Computed values

## cubic barium titanium tin oxide Ba2TiSnO6 (Fm-3m)
DFT (PBEsol) results
remark: doubtful: the cell and its end members may not have kept one structure
formation energy referenced to the Pm-3m phases of BaSnO3 and BaTiO3: -8.418 meV/atom